DFT results

Compound	Case	Functional	Remark	Result
adlayer of Al(CH3) on aluminum-terminated ZrAl3(110) with the D0₂₃ structure	supercell area of 1.47 nm²	rev-vdW-DF2	not checked against measurements; lies above a mixture of thinner and denser layers in rev-vdW-DF2	mean reaction energy per adsorbate for forming the adlayer from Al(s), CH4(g) and H2(g), at 2.7 nm⁻² 0.16 eV
adsorbed NH on Al/Cu-terminated η2-CuAl(001), axes b < c < a	supercell area of 1.23 nm²	optB88-vdW//rev-vdW-DF2	not checked against measurements; the surface itself rearranges; lies above a mixture of thinner and denser layers in rev-vdW-DF2	E_form per adsorbate (mean, 2.4 nm⁻², reference states NH3(g), H2(g)) -0.58 eV; E_form per adsorbate (mean, 4.1 nm⁻², reference states NH3(g), H2(g)) -0.70 eV; E_form per adsorbate (mean, 6.5 nm⁻², reference states NH3(g), H2(g)) -0.80 eV
CH3COCHCOCH3 adsorbate layer on the rhodium (100) surface	1.16 nm² cell, acac: acetylacetonate	rev-vdW-DF2	not checked against measurements	adsorbate formation energy, averaged over all adsorbates at 0.9/nm², with respect to CH4(g), H2O(g) and H2(g) 3.72 eV; adsorbate formation energy, averaged over all adsorbates at 1.7/nm², with respect to CH4(g), H2O(g) and H2(g) 3.55 eV; adsorbate formation energy, averaged over all adsorbates at 2.6/nm², with respect to CH4(g), H2O(g) and H2(g) 3.85 eV; adsorbate formation energy, averaged over all adsorbates at 3.4/nm², with respect to CH4(g), H2O(g) and H2(g) 4.37 eV; adsorbate formation energy, averaged over all adsorbates at 4.3/nm², with respect to CH4(g), H2O(g) and H2(g) 4.79 eV
NH2-covered Al/Ru-terminated RuAl(110)	supercell area of 1.01 nm²	rev-vdW-DF2	not checked against measurements	E_form per adsorbate (mean, 1.0 nm⁻², reference states NH3(g), H2(g)) -0.64 eV; E_form per adsorbate (mean, 3.9 nm⁻², reference states NH3(g), H2(g)) -0.54 eV; E_form per adsorbate (mean, 5.9 nm⁻², reference states NH3(g), H2(g)) -0.50 eV; E_form per adsorbate (mean, 7.9 nm⁻², reference states NH3(g), H2(g)) -0.46 eV; E_form per adsorbate (mean, 9.9 nm⁻², reference states NH3(g), H2(g)) -0.39 eV; E_form per adsorbate (mean, 11.8 nm⁻², reference states NH3(g), H2(g)) -0.34 eV
an adlayer of acac on Al/Cu-terminated θ-CuAl2(101)	1.41 nm² cell, acac: acetylacetonate	rev-vdW-DF2	not checked against measurements	adsorbate formation energy, averaged over all adsorbates at 0.7/nm², with respect to CH4(g), H2O(g) and H2(g) 3.37 eV; adsorbate formation energy, averaged over all adsorbates at 1.4/nm², with respect to CH4(g), H2O(g) and H2(g) 3.39 eV; adsorbate formation energy, averaged over all adsorbates at 2.1/nm², with respect to CH4(g), H2O(g) and H2(g) 3.49 eV; adsorbate formation energy, averaged over all adsorbates at 2.8/nm², with respect to CH4(g), H2O(g) and H2(g) 3.61 eV; adsorbate formation energy, averaged over all adsorbates at 3.6/nm², with respect to CH4(g), H2O(g) and H2(g) 3.70 eV